{"formula": "Bi-IV", "case": "ε = -3% along [010], all other strain components zero", "xc": "HSEsol", "theoretical band gap [eV]": 0.0, "experiment": "Bi (phase not stated): band gap 0.8 eV (monolayer, planar honeycomb bonded to SiC(0001), topologically nontrivial gap)"}
{"formula": "orthorhombic palladium telluride Pd3Te2", "sg": "Cmcm", "xc": "PET-OMat-S (machine-learned potential)", "energy of formation [eV per atom]": -0.3}
{"formula": "monoclinic C3H5AuFN", "sg": "P2_1/m", "xc": "PBEsol+D3", "remark": "doubtful", "mean electron mass [electron masses]": 1.77}
{"formula": "cubic intermetallic Cu2MnGa", "sg": "Fm-3m", "xc": "MACE-MPA-0 (machine-learned potential)", "shear modulus (Hill average) [GPa]": 33.84, "Young's modulus (Hill average) [GPa]": 92.30, "elastic constant C11 [GPa]": 123.8, "elastic constant C12 [GPa]": 107.7, "elastic constant C44 [GPa]": 78.42, "Poisson's ratio (Hill average)": 0.364}
{"formula": "monoclinic C2H4N2Te2", "sg": "P2_1/c", "xc": "r2SCAN+D3(BJ)", "theoretical smallest direct gap [eV]": 1.256}
{"formula": "monoclinic Ga6PAs5", "sg": "C2", "case": "ε = +3% along [100], all other strain components zero", "xc": "GFN1-xTB (tight binding)", "energy relative to the unstrained cell [meV/atom]": 6.214, "uniaxial stress, positive in tension [GPa]": 2.726}
{"formula": "rhombohedral Ag6AsPS6", "sg": "R3", "case": "at a pressure of 1 GPa", "xc": "vdW-DF2", "hole mass (harmonic mean over directions) [m_e]": 0.744}
{"formula": "SrLiZnAs2", "sg": "I-4m2", "case": "on the lattice of SrPdZnAs2", "xc": "r²SCAN", "mean distance to the nearest neighbour [Å]": 2.698, "mean distance from the Li site to its 4 nearest neighbours [Å]": 2.545}
{"formula": "tetragonal intermetallic BaZnGa2Al", "sg": "I-4m2", "xc": "PET-MAD-S 1.6 (machine-learned potential)", "elastic constant C44 [GPa]": 50.26, "Poisson's ratio (Hill average)": 0.204, "longitudinal speed of sound in a polycrystal [km/s]": 4.273, "transverse speed of sound in a polycrystal [km/s]": 2.607, "elastic Debye temperature [K]": 305.2}
{"formula": "orthorhombic Hg3ZnSTe3", "sg": "Pmm2", "xc": "HSE", "remark": "doubtful: it includes the strain energy of another functional's geometry", "energy of formation [eV per atom]": -0.3}
{"formula": "tetragonal vanadium silicide VSi2", "sg": "I4/mmm", "xc": "r2SCAN+D3(BJ)", "theoretical band gap [eV]": 0.0, "experiment": "VSi2 (P6222): band gap 0 eV (a metal, no gap)"}
{"formula": "orthorhombic AgC4N3", "sg": "Ima2", "case": "+1.6% (010) biaxial strain, out-of-plane dimension fixed", "xc": "MACE-MPA-0+D3(BJ) (machine-learned potential)", "energy relative to the unstrained cell [meV/atom]": 2.760, "mean in-plane stress, positive in tension [GPa]": 1.774}
{"formula": "SrY4S5", "sg": "R-3m", "xc": "r²SCAN", "theoretical band gap [eV]": 0.0}
{"formula": "monoclinic SnGe2Si3N8", "sg": "Pm", "xc": "HSE06@PBE", "theoretical smallest direct gap [eV]": 4.029}
{"formula": "NiNb2O6", "sg": "P42/mnm", "xc": "HSE", "largest spin moment on one atom [μB]": 1.752}
{"formula": "rhombohedral LaAlO3", "sg": "R-3c", "case": "+4.5% shear strain between [0001] and [11-20]", "xc": "SCAN", "theoretical smallest direct gap [eV]": 4.073, "experiment": "unstrained LaAlO3 (perovskite, R-3c): band gap 5.6 eV"}